In3Al2NAs4 in #44 was studied in PBEsol, where its enthalpy of formation equals -0.29 eV/atom.